Li$_{10}$Ni$_4$GeO$_{11}$ (P$\bar{1}$, #2) was studied in r²SCAN+U, where its mass density equals 3.65 g/cc and its energy relative to competing phases equals 83 meV/atom.
Within r²SCAN, WGaSi (P6$_1$22, #178) is found to have a mass density of 11.00 g/cc, an energy relative to competing phases of 83 meV/atom, a cohesive energy (E$_{coh}$) of 5.27 eV atom⁻¹ and a Fermi-level density of states of 0.53 per eV per atom.
When GeSe2 (orthorhombic) is measured, the density is 4.345 g/cm³. When GeSe2 (phase not stated) is measured, the cohesive energy is 3.14 eV per atom (heats of formation). GeSe2 (C2/m) was studied in r²SCAN+rVV10, where its mass density equals 4.72 g/cc and its cohesive energy (E$_{coh}$) equals 3.45 eV atom⁻¹.
LaCu$_5$Si (C2/m, #12) was studied in r²SCAN, where its mass density equals 7.36 g/cc, its energy relative to competing phases equals 60 meV/atom, its cohesive energy (E$_{coh}$) equals 4.24 eV atom⁻¹ and its Fermi-level density of states equals 0.41 per eV per atom.
SrNbVO$_6$ (C2, #5) was studied in r²SCAN, where its mass density equals 4.37 g/cc, its energy relative to competing phases equals -1 meV/atom and its cohesive energy (E$_{coh}$) equals 6.31 eV atom⁻¹.
LiVSiO$_4$ (P4$_1$22, #91) was studied in r²SCAN+U, where its mass density equals 3.90 g/cc and its energy relative to competing phases equals 28 meV/atom.
Sc$_{29}$Ta$_8$Ag$_{38}$Al$_5$ (P4/mmm, #123) was studied in r²SCAN, where its mass density equals 7.65 g/cc, its energy relative to competing phases equals 18 meV/atom, its cohesive energy (E$_{coh}$) equals 4.11 eV atom⁻¹ and its Fermi-level density of states equals 0.55 per eV per atom.
Within SCAN, YCuO3 (Pnma) is found to have a mass density of 5.94 g/cc.
Within r²SCAN+rVV10, nickel monophosphide (NiP) (Pbca, #61) is found to have a mass density of 6.01 g/cc, a cohesive energy (E$_{coh}$) of 4.71 eV atom⁻¹ and a Fermi-level density of states of 0.284 per eV per atom.
Within r²SCAN, CrFeNi2 (P-1) is found to have a mass density of 8.08 g/cc, an energy relative to competing phases of 65 meV/atom, a cohesive energy (E$_{coh}$) of 4.39 eV atom⁻¹ and a Fermi-level density of states of 0.64 per eV per atom.
NiFeInO4 (Pc) was studied in r²SCAN+U, where its mass density equals 5.91 g/cc and its energy relative to competing phases equals 96 meV/atom.
In experiments on NaHF2 (R-3m), the density is 2.14 g/cm³. NaHF2 (R-3m) was studied in r²SCAN, where its mass density equals 2.21 g/cc, its energy relative to competing phases equals -31 meV/atom and its cohesive energy (E$_{coh}$) equals 3.68 eV atom⁻¹.
Within r²SCAN, PtScO$_4$ (I4$_1$md, #109) is found to have a mass density of 7.31 g/cc, a cohesive energy (E$_{coh}$) of 5.35 eV atom⁻¹ and a Fermi-level density of states of 0.148 per eV per atom.
Within r²SCAN, YFeC$_2$ (Amm2, #38) is found to have a mass density of 5.63 g/cc, a cohesive energy (E$_{coh}$) of 6.29 eV atom⁻¹ and a Fermi-level density of states of 0.034 per eV per atom.
Within r²SCAN+rVV10, KFeTe$_2$ (I$\bar{4}$2d, #122) is found to have a mass density of 4.26 g/cc, an energy relative to competing phases of 84 meV/atom and a cohesive energy (E$_{coh}$) of 3.23 eV atom⁻¹.
CsHgBi (P2$_1$/m, #11) was studied in r²SCAN, where its mass density equals 6.41 g/cc, its energy relative to competing phases equals 57 meV/atom and its cohesive energy (E$_{coh}$) equals 1.50 eV atom⁻¹.
BaAg$_4$O$_3$ (Cmcm, #63) was studied in r²SCAN, where its mass density equals 7.17 g/cc, its energy relative to competing phases equals 56 meV/atom and its cohesive energy (E$_{coh}$) equals 3.58 eV atom⁻¹.
Rb$_3$SbTe$_4$ (R3c, #161) (ISPIN = 1) was studied in r²SCAN+rVV10, where its mass density equals 4.44 g/cc and its cohesive energy (E$_{coh}$) equals 2.73 eV atom⁻¹.
As measured, Ni2Al3 (P-3m1) has a density of 4.787 g/cm³ (X-ray). delta-Ni$_2$Al$_3$ (P$\bar{3}$m1, #164) was studied in r²SCAN, where its mass density equals 4.87 g/cc, its cohesive energy (E$_{coh}$) equals 4.66 eV atom⁻¹ and its Fermi-level density of states equals 0.233 per eV per atom.
Pt$_2$SnVSe$_6$ (Pm, #6) was studied in r²SCAN+rVV10, where its mass density equals 7.92 g/cc, its energy relative to competing phases equals 73 meV/atom, its cohesive energy (E$_{coh}$) equals 4.24 eV atom⁻¹ and its Fermi-level density of states equals 0.23 per eV per atom.
Within r²SCAN+rVV10, Zn$_3$HfPN$_5$ (Pmmn, #59) is found to have a mass density of 6.60 g/cc, an energy relative to competing phases of 317 meV/atom, a cohesive energy (E$_{coh}$) of 4.46 eV atom⁻¹ and a Fermi-level density of states of 0.06 per eV per atom.
Within r²SCAN, BaYZrPdAu (C2/m) is found to have a mass density of 7.89 g/cc, an energy relative to competing phases of 296 meV/atom, a cohesive energy (E$_{coh}$) of 4.27 eV atom⁻¹ and a Fermi-level density of states of 0.74 per eV per atom.
La2V2Ge3 (Cmcm) was studied in r²SCAN, where its mass density equals 6.45 g/cc, its energy relative to competing phases equals 133 meV/atom, its cohesive energy (E$_{coh}$) equals 4.70 eV atom⁻¹ and its Fermi-level density of states equals 0.45 per eV per atom.
Cu$_2$CoSe$_3$ (P$\bar{3}$, #147) was studied in r²SCAN+rVV10, where its mass density equals 6.72 g/cc, its energy relative to competing phases equals 44 meV/atom, its cohesive energy (E$_{coh}$) equals 3.81 eV atom⁻¹ and its Fermi-level density of states equals 0.36 per eV per atom.